DFT results

Ga₃InTeSe₃ (space group P1) by PBE+D3(BJ) -> unit cell dimension a 3.922 Å, lattice constant b 6.770 Å, c 16.71 Å
rhombohedral potassium metaniobate by DFT (PBEsol) -> unit cell dimension a 5.657 Å, c 6.945 Å
Al₃Ga₃As₂Sb₄ (space group P1) by DFT (r2SCAN) -> unit cell dimension a 4.225 Å, lattice constant b 6.970 Å, c 11.16 Å
AuLa (space group Cmcm), substitutional copper on the gold site (Cu_Au), doped at 1 in 12, biaxially strained by -0.5% in the (001) plane by DFT (PBEsol) -> unit cell dimension a 3.912 Å, lattice constant b 11.31 Å, c 4.761 Å, average distance from the impurity site to the 9 nearest atoms 3.084 Å, relative variation of the volume per atom -0.549 %
TaSiC₂ (space group R3m) by DFT (PBE) -> unit cell dimension a 3.214 Å, c 16.70 Å
BaNa2S2 (space group P-3m1), P substituting for S, 1 in 12 by DFT (r2SCAN) -> unit cell dimension a 4.572 Å, c 7.517 Å, average distance from the impurity site to the 7 nearest atoms 3.055 Å, relative variation of the volume per atom 0.978 %
InGa2Al3N6 (space group P3m1), C substituting for N (site 6 of 6), 1 in 18 by DFT (PBEsol) -> unit cell dimension a 3.199 Å, c 15.69 Å, average distance from the impurity site to the 3 nearest atoms 1.964 Å, relative variation of the volume per atom 0.353 %
GeBi₂Sb₂Te₇ (space group P3m1), substitutional lead on the antimony site (Pb_Sb) (site 2 of 2), sublattice concentration 1/6 by rev-vdW-DF2 -> unit cell dimension a 4.339 Å, c 23.83 Å, average distance from the impurity site to the 6 nearest atoms 3.216 Å, relative variation of the volume per atom 0.195 %
Ga3Al3P5As (space group P1) by DFT (PBE) -> unit cell dimension a 3.920 Å, lattice constant b 6.791 Å, c 10.37 Å
ordered Ga₀.₅Al₀.₅Sb (space group R3m), substitutional zinc on the gallium site (Zn_Ga), x_Zn = 25% by DFT (PBE) -> unit cell dimension a 4.374 Å, c 21.68 Å, average distance from the impurity site to the 4 nearest atoms 2.651 Å, relative variation of the volume per atom -0.688 %
Ga2Al5As7 (space group P1), Si substituting for Ga, 1 in 4 by DFT (PBEsol) -> unit cell dimension a 5.677 Å, lattice constant b 6.954 Å, c 8.974 Å, average distance from the impurity site to the 4 nearest atoms 2.406 Å, relative variation of the volume per atom 0.057 %
ZrHfBa₂O₆ (space group P4/mmm), substitutional chlorine on the oxygen site (Cl_O) (next to 2 Hf), sublattice concentration 1/18 by DFT (PBEsol) -> unit cell dimension a 5.899 Å, c 4.326 Å, average distance from the impurity site to the 2 nearest atoms 2.463 Å, relative variation of the volume per atom 3.609 %